Simulation summary

bare amorphous InGaZnO4, surface Zn atom (bonded to 3 O, and to O of the adsorbate; 1.8 Å below the adsorbate-free surface's top heavy atom) beside intact adsorbed dicobalt hexacarbonyl tert-butylacetylene, coverage 0.86 per nm²; r²SCAN+rVV10 (remark: one small patch, and a learned potential made the glass); shortest Zn–O bond 1.89 Å; longest Zn–O bond length 1.96 Å; r(Zn_surf–O_ads) 2.25 Å
ZnO(0001) (wurtzite, hydroxylated, 5.6 bridging OH/nm²), surface Zn atom (bonded to 4 O, and to O of the adsorbate; 1.1 Å below the adsorbate-free surface's top heavy atom) beside reacted acetic acid (split into C2H3O2 (on Zn) and H (on O)), coverage 0.92 per nm²; r²SCAN+rVV10 (remark: the slab has an unscreened polarization field; other products may be lower); shortest Zn–O bond 1.99 Å; longest Zn–O bond length 2.26 Å; r(Zn_surf–O_ads) 2.05 Å